Calculated properties

* (101) surface of α-cristobalite SiO2 with 4.9 Q³ silanols/nm², band of the Si-O stretch of O bonded to Hf and Si (mixed with the Hf-O stretch of O bonded to Hf and Si; one mode per cell) at the reacting site before the step O-HfI3* + H2S → O-HfI2(SH)* + HI (earlier: HfI4 binds at O-H and loses I as HI), 1.6 nm² per periodic cell: PBEsol (remark: not checked against measurements; rough, from few k-points) infrared intensity per cell, sum of the two in-plane polarizations 220 km/mol
* otherwise H-covered Si(001)-2×1, band of the antisymmetric deformation of GeH3 bonded to Ge (2 modes per cell) at the reacting site before the step GeH3* → GeH* + H2(g) (at the two atoms of one dimer (Ge-GeH3 and Ge-H)), 2.4 nm² cell: PBEsol (remark: not checked against measurements) surface-normal component of the infrared intensity per cell 1.0 km/mol